Calculated properties

r²SCAN+rVV10 run on a (001) superlattice of rutile TiO2 and GeO2, 5 and 1 cation planes in turn, stress-free, space group C2/m (remark: not checked against measurements) finished: effective number of neighbours coordinating germanium = 6, largest Ge displacement magnitude u_max from ideal positions = 0.00 angstrom, largest O displacement magnitude u_max from ideal positions = 0.05 angstrom
r²SCAN+rVV10 run on tetragonal P42/nmc phase of Hf0.5Zr0.5O2 with Ge on 3.12% of the cation sublattice and charge-uncompensated vacancies on 3.12% of the O sublattice, σ = 0, single SQS configuration, Zr16Hf15GeO62 finished: effective number of nearest neighbors of Ge = 2.4, mean bond length around Ge = 2.089 angstrom, effective number of nearest neighbors of Hf = 6.4, mean bond length around Hf = 2.127 angstrom, effective number of nearest neighbors of Zr = 6.5, mean bond length around Zr = 2.148 angstrom
r²SCAN+rVV10 run on Ge-substituted Pca2₁ ZrO2, 6.25% of cation sites, (111)-oriented film at +2% biaxial strain, single Zr30Ge2O64 special quasirandom structure (remark: the polar phase is strongly distorted) finished: effective number of nearest neighbors of Ge = 5.5, mean bond length around Ge = 1.915 angstrom, effective number of nearest neighbors of Zr = 6.3, mean bond length around Zr = 2.136 angstrom, effective number of nearest neighbors of O = 3.1, mean bond length around O = 2.116 angstrom
r²SCAN+rVV10 run on monoclinic (P21/c) Hf0.5Zr0.5O2 with Ge on 6.25% of the cation sites and uncompensated vacancies on 3.12% of the O sites, stress-free, one quasi-random Hf15Zr15Ge2O62 cell finished: effective number of nearest neighbors of Ge = 3.0, mean bond length around Ge = 1.969 angstrom, effective number of nearest neighbors of Hf = 6.6, mean bond length around Hf = 2.123 angstrom, effective number of nearest neighbors of Zr = 6.6, mean bond length around Zr = 2.132 angstrom
r²SCAN+rVV10 run on t-phase Hf0.5Zr0.5O2 (space group P42/nmc) with 9.38 cation% Ge, σ = 0, single SQS configuration, Zr15Hf14Ge3O64 (remark: the tetragonal cell is distorted, and is tetragonal only on average) finished: effective number of nearest neighbors of Ge = 4.0, mean bond length around Ge = 1.789 angstrom, effective number of nearest neighbors of Hf = 6.4, mean bond length around Hf = 2.125 angstrom, effective number of nearest neighbors of Zr = 6.4, mean bond length around Zr = 2.138 angstrom
r²SCAN+rVV10 run on polar orthorhombic (Pca21) Hf0.5Zr0.5O2 with Ge on 6.25% of the cation sites, (111) film at -2% biaxial strain, one quasi-random Hf15Zr15Ge2O64 cell finished: effective number of nearest neighbors of Ge = 5.4, mean bond length around Ge = 1.900 angstrom, effective number of nearest neighbors of Hf = 6.5, mean bond length around Hf = 2.108 angstrom, effective number of nearest neighbors of Zr = 6.6, mean bond length around Zr = 2.124 angstrom
r²SCAN+rVV10 run on Ge-substituted anatase TiO2 (2 Ge on Ti sites per 8 formula units), single stress-free SQS cell, C2/m (remark: not checked against measurements) finished: effective number of neighbours coordinating germanium = 6, largest Ge displacement magnitude u_max from ideal positions = 0.05 angstrom, largest O displacement magnitude u_max from ideal positions = 0.10 angstrom
r²SCAN+rVV10 run on P21/c Hf0.5Zr0.5O2 co-doped with 6.25% Gd and 3.12% Ge on the cation sublattice, charge-compensated by vacancies on 1.56% of O sites, σ = 0, single SQS configuration, Zr15Hf14Gd2GeO63 finished: effective number of nearest neighbors of Ge = 4.6, mean bond length around Ge = 1.856 angstrom, effective number of nearest neighbors of O = 3.3, mean bond length around O = 2.123 angstrom
r²SCAN+rVV10 run on antipolar orthorhombic (Pbca) ZrO2 with Ge on 3.12% of cation sites and uncompensated O vacancies on 1.56% of O sites, σ = 0, single SQS configuration, Zr31GeO63 finished: effective number of nearest neighbors of Ge = 3.3, mean bond length around Ge = 2.007 angstrom, effective number of nearest neighbors of Zr = 6.7, mean bond length around Zr = 2.146 angstrom, effective number of nearest neighbors of O = 3.4, mean bond length around O = 2.142 angstrom
r²SCAN+rVV10 run on Ge-substituted rutile TiO2 (1 Ge_Ti per 8-f.u. cell), strained (101) film, lattice-matched in plane to IrO2, P-1 structure (remark: not checked against measurements) finished: effective number of neighbours coordinating germanium = 6, largest Ge displacement magnitude u_max from ideal positions = 0.00 angstrom, largest O displacement magnitude u_max from ideal positions = 0.08 angstrom
r²SCAN+rVV10 run on Ge-substituted rutile TiO2 (1 Ge_Ti per 8-f.u. cell), C2/m phase, (110) film, biaxial strain of 0% (remark: not checked against measurements; for one orientation of the dopants) finished: effective number of neighbours coordinating germanium = 6, largest Ge displacement magnitude u_max from ideal positions = 0.00 angstrom, largest O displacement magnitude u_max from ideal positions = 0.06 angstrom
r²SCAN+rVV10 run on HfO2 (Pbcn, SG 60) with germanium at 25% of cation sites, σ = 0, single SQS configuration, Hf24Ge8O64 finished: effective number of nearest neighbors of Ge = 5.7, mean bond length around Ge = 1.917 angstrom, effective number of nearest neighbors of Hf = 5.8, mean bond length around Hf = 2.071 angstrom, effective number of nearest neighbors of O = 2.8, mean bond length around O = 2.020 angstrom
r²SCAN+rVV10 run on tetragonal (P42/nmc) Hf0.5Zr0.5O2 with Ge on 6.25% of the cation sites and uncompensated vacancies on 1.56% of the O sites, stress-free, one quasi-random Hf15Zr15Ge2O63 cell (remark: the tetragonal cell is distorted, and is tetragonal only on average) finished: effective number of nearest neighbors of Ge = 3.5, mean bond length around Ge = 1.863 angstrom, effective number of nearest neighbors of Hf = 6.4, mean bond length around Hf = 2.124 angstrom, effective number of nearest neighbors of Zr = 6.5, mean bond length around Zr = 2.141 angstrom
r²SCAN+rVV10 run on tetragonal (P42/nmc) Hf0.5Zr0.5O2 with Al on 6.25% of the cation sites, Ge on 3.12% of the cation sites and compensating vacancies on 1.56% of the O sites, stress-free, one quasi-random Zr15Hf14Al2GeO63 cell (remark: the tetragonal cell is distorted, and is tetragonal only on average) finished: effective number of nearest neighbors of Ge = 4.8, mean bond length around Ge = 1.841 angstrom, effective number of nearest neighbors of O = 3.1, mean bond length around O = 2.096 angstrom
r²SCAN+rVV10 run on (Y,Ge):Hf0.5Zr0.5O2, tetragonal P42/nmc, 12.5% Y plus 6.25% Ge cation-site substitution with compensating vacancies on 3.12% of O sites, σ = 0, single SQS configuration, Hf13Zr13Y4Ge2O62 finished: effective number of nearest neighbors of Ge = 4.0, mean bond length around Ge = 1.789 angstrom, effective number of nearest neighbors of O = 3.2, mean bond length around O = 2.114 angstrom
r²SCAN+rVV10 run on rutile TiO2 with 1 Ge for Ti in 8 formula units, (110) film clamped to the lattice of RuO2, space group Cm (remark: not checked against measurements; for one orientation of the dopants) finished: effective number of neighbours coordinating germanium = 6, largest Ge displacement magnitude u_max from ideal positions = 0.01 angstrom, largest O displacement magnitude u_max from ideal positions = 0.09 angstrom
r²SCAN+rVV10 run on t-phase Hf0.25Zr0.75O2 (space group P42/nmc) with 6.25 cation% Ge, σ = 0, single SQS configuration, Zr23Hf7Ge2O64 finished: effective number of nearest neighbors of Ge = 4.0, mean bond length around Ge = 1.797 angstrom, effective number of nearest neighbors of Zr = 6.5, mean bond length around Zr = 2.141 angstrom, effective number of nearest neighbors of Hf = 6.6, mean bond length around Hf = 2.137 angstrom
r²SCAN+rVV10 run on P21/c Hf0.5Zr0.5O2 co-doped with 12.5% Al and 6.25% Ge on the cation sublattice, charge-compensated by vacancies on 3.12% of O sites, σ = 0, single SQS configuration, Hf13Zr13Al4Ge2O62 finished: effective number of nearest neighbors of Ge = 5.1, mean bond length around Ge = 1.872 angstrom, effective number of nearest neighbors of O = 3.0, mean bond length around O = 2.057 angstrom
r²SCAN+rVV10 run on Ge-Ti co-doped m-ZrO2 (P21/c), 3.12 cat% Ge and 3.12 cat% Ti, σ = 0, single SQS configuration, Zr30GeTiO64 finished: effective number of nearest neighbors of Ge = 5.6, mean bond length around Ge = 1.926 angstrom, effective number of nearest neighbors of Zr = 6.6, mean bond length around Zr = 2.137 angstrom, effective number of nearest neighbors of Ti = 5.3, mean bond length around Ti = 1.989 angstrom
r²SCAN+rVV10 run on Y–Ge co-doped polar o-phase Hf0.5Zr0.5O2 (Pca2_1) with Y on 6.25% and Ge on 3.12% of cation sites, compensated by vacancies on 1.56% of O sites, σ = 0, single SQS configuration, Zr15Hf14Y2GeO63 finished: effective number of nearest neighbors of Ge = 4.0, mean bond length around Ge = 1.809 angstrom, effective number of nearest neighbors of O = 3.3, mean bond length around O = 2.121 angstrom